Simulation summary

We ran DFT-PBEsol on Ga diffusion along the fcc Cu Σ3[1-10](111) STGB (remark: the same calculation in r2SCAN missed its lab check) and found that its migration barrier of the pair of substitutional Ga and a vacancy on Cu sites (along [1-10]) is 0.82 eV and its migration barrier of the pair of substitutional Ga and a vacancy on Cu sites (along [11-2]) is 0.82 eV.